formula	system	theory	remark	stable charge state across the a-InGaZn4O7 band gap [e]
Na_i point defect near the interface of a-HfO2 on a-InGaZn4O7	1.0 Å into the amorphous InGaZn4O7 from interface 2, bonded to 6 O + 1 Zn at charge +1	TASK	one site in one model; shallow levels aren't counted; includes a wider rearrangement of the stack; the defect moves or rebonds away from this site	1